First-principles data

r2SCAN+rVV10 run on pristine Pt(111), tetrakis(dimethylamido)hafnium adsorbed on a full inhibitor layer of 3-hexyne (bound by hexyne → C6H9* + ½ H2; 3.0 per nm²), less one molecule per cell,, A = 1.67 nm² per cell finished: minimum H(molecule)–Pt(surface) distance = 2.88 Å, precursor Hf height relative to the top of the undisturbed layer (highest heavy atom) = 1.6 Å, net molecular charge in the adsorbed state (Bader partitioning) = 0.02 e